Simulation summary

r2SCAN predicts that substitutional N on the O site in BaIn<sub>2</sub>O<sub>4</sub> in I4<sub>1</sub>/amd, no. 141 (substituted fraction x = 1/16) has a ΔE<sub>sub</sub> of 4.73 eV. PBEsol gives an Y substitutional in ruthenium (Ru) (substituted fraction x = 1/36) a ΔE<sub>sub</sub> of 1.57 eV. LDA predicts that a (001) film of RaCrS2 (about 9 Å thick (on the ordered crystal's own axes), with Te for the outermost S) has a D(E) averaged from about 0.2 eV below to about 0.2 eV above E<sub>F</sub> of 0.202 states/eV per atom, a spin polarisation of the electronic states near the Fermi level of 70.24 % and a maximum atom-resolved spin moment of 3.358 μB. PBEsol predicts that ZrCuGe in Pnma, no. 62 has a D(E) averaged from about 0.4 eV below to about 0.4 eV above E<sub>F</sub> of 0.437 states/eV per atom. r²SCAN+SOC gives a (100)-oriented surface of LaRu<sub>2</sub>SiAs in I4mm, no. 107 (d<sub>slab</sub> = 12.6 Å) a D(E) averaged from about 0.2 eV below to about 0.2 eV above E<sub>F</sub> of 0.439 states/eV per atom. r2SCAN gives VFe2NiPt2 in I4mm a D(E) averaged from about 0.4 eV below to about 0.4 eV above E<sub>F</sub> of 0.683 states/eV per atom, a spin polarisation of the electronic states near the Fermi level of -17.66 % and a maximum atom-resolved spin moment of 3.069 μB. HSE06 gives the (001) surface of ScBiO3 in P21/c (11.3 Å film) a calculated minimum vertical band gap of 4.209 eV. PBEsol gives Cr substituting for Sn (site 2 of 3) in Sn3GeS3Se5 in P3m1 (1 in 12) (remark: doubtful: the moment doesn't fit the electron count, so bands are partly filled on this k-mesh) a cell spin magnetic moment of 2.159 μB and a maximum atom-resolved spin moment of 3.176 μB. r2SCAN gives Sc<sub>11</sub>Ti<sub>2</sub>Cu<sub>13</sub>O<sub>26</sub> in P1, no. 1 (two widely spaced dopants) (remark: doubtful: the cells may differ in a second way, such as a distortion that only some of them made, so their differences needn't come from the stated change) an E(pair) − E(isolated defects) of -0.591 eV. LDA predicts that the (110) surface of Ti5Ru3 in P4/mmm (8.6 Å film) has a vacuum work function of 4.11 eV. SevenNet-l3i5 (machine-learned potential) gives substitutional Ga on the Zn site in Nb<sub>4</sub>ZnC<sub>2</sub>P in P-6m2, no. 187 (substituted fraction x = 1/4) a ΔE<sub>sub</sub> of -0.69 eV. MS0 predicts that Cr substituting for Fe (next to 4 Fe, 4 Mn and 4 Ni) in MnFe2Ni2 in P4/mmm (25% Cr) has a D(E) averaged from about 0.4 eV below to about 0.4 eV above E<sub>F</sub> of 0.717 states/eV per atom, a spin polarisation of the electronic states near the Fermi level of -27.86 %, a cell spin magnetic moment of 18.45 μB and a maximum atom-resolved spin moment of 3.603 μB. r2SCAN gives a (100)-oriented surface of WSi<sub>2</sub>C<sub>3</sub> in Imm2, no. 44 (d<sub>slab</sub> = 7.6 Å) a mean distance to the closest neighbouring atom of 1.868 angstrom, a film thickness t from the outermost nuclear positions of 6.091 angstrom and a shortest interatomic distance d<sub>min</sub> of 1.788 angstrom. PET-MAD-S 1.6 (machine-learned potential) predicts that a neutral W vacancy (site 1 of 2) in W<sub>2</sub>Mo<sub>3</sub>AlN<sub>6</sub> in P3m1, no. 156 (48-atom host supercell, chemical potentials taken from the elemental phases) has an E<sub>form</sub> of 0.29 eV. PBEsol gives substitutional Ga on the Si site (6-fold site) in Sc<sub>3</sub>Si<sub>5</sub> in P31m, no. 157 (substituted fraction x = 1/15) a D(E) averaged from about 0.4 eV below to about 0.4 eV above E<sub>F</sub> of 0.339 states/eV per atom. PBEsol predicts that WMoPt4 in P4/mmm has a B<sub>0</sub> of 290 GPa.